Simulation summary

When a slab model of the orthorhombic Pbcn HfO2 (011) surface (free-standing, 3 cation layers) (indexed with a = 4.9 Å, b = 5.7 Å, c = 5.2 Å, no adsorbates) is calculated with HSE06 on r2SCAN+rVV10 geometries (remark: not checked against measurements; the film left that phase as it relaxed, and what it became depends on the search; the k-mesh can miss a band edge), the ionisation energy (mean of both faces) is 8.63 eV, the electron affinity (mean of both faces) is 3.13 eV and the calculated band gap (counting any surface states) is 5.50 eV.
When a vacuum-separated Hf0.5Zr0.5O2 (011) slab containing 10 cation planes and constructed from the non-centrosymmetric orthorhombic structure (space group Pca2_1) (clean slab, c as the polar axis, Hf layers alternating with Zr layers) is calculated with one-shot HSE06 on r2SCAN+rVV10 orbitals and geometries (remark: this method missed its lab check; it may have no barrier to the lower form; only metastable; the k-mesh can miss a band edge), the ionisation energy (from the bulk band edge, polarization's positive face) is 6.03 eV and the ionisation energy (from the bulk band edge, polarization's negative face) is 8.49 eV.
When a free-standing HfO2 slab (parent phase: monoclinic P21/c, orientation: (-111), cation layers: 6) (bare, defects per 44 Å²: 2 Sm on Hf and 1 V_O, dopant position: middle layers) is calculated with r2SCAN+rVV10 (remark: not checked against measurements; the k-mesh can miss a band edge; 4f levels left out), the ionisation energy (face with the higher vacuum level) is 6.86 eV, the ionisation energy (face with the lower vacuum level) is 6.22 eV, the electron affinity (face with the higher vacuum level) is 3.36 eV, the electron affinity (face with the lower vacuum level) is 2.72 eV and the calculated band gap (counting any surface states) is 3.50 eV.
When a free-standing (001) film of 6 cation layers cut from polar orthorhombic (Pca21) ZrO2 (polar axis c, at -1.5% biaxial strain, with 1 × (OH⁻ added on the positive face and H⁺ added on the negative face) per 26 Å² cell) is calculated with one-shot HSE06 on r2SCAN+rVV10 orbitals and geometries (remark: this method missed its lab check; sensitive to the arrangement of H; the k-mesh can miss a band edge), the ionisation energy (from the bulk band edge, polarization's positive face) is 7.46 eV and the ionisation energy (from the bulk band edge, polarization's negative face) is 7.92 eV.
When an unsupported orthorhombic TiO2(110) film (α-PbO2 type, Pbcn, 4 cation layers) (indexed with a = 4.5 Å, b = 5.5 Å, c = 4.9 Å, no adsorbates) is calculated with r2SCAN+rVV10 (remark: not checked against measurements; the k-mesh can miss a band edge), the ionisation energy (mean of both faces) is 7.53 eV, the electron affinity (mean of both faces) is 4.54 eV and the calculated band gap (counting any surface states) is 2.99 eV.